Computed values

compound; space group; method; result
trigonal CsK2ScV2O8; P-3m1; r2SCAN meta-GGA; "density 3.59 g/cm³; energy above competing phases -21 meV/atom; cohesive energy 5.55 eV/atom"
monoclinic MnFe7(PO4)8; Pm; r²SCAN+U; "density 3.64 g/cm³; energy above competing phases 5 meV/atom"